First-principles data

LiTmNi (P-62m); PBE; lattice constant a 6.924 Å; lattice constant c 3.823 Å